First-principles data

Crystal	Space group	System	Functional	Result
monoclinic AlPd2Si	P21, no. 4	(1 0 -2) surface plane	DFT-r2SCAN	work function 4.74 eV
LiMgAl4V6O16	R-3m	-	DFT-r2SCAN	shear modulus 97 GPa; Young's modulus 251 GPa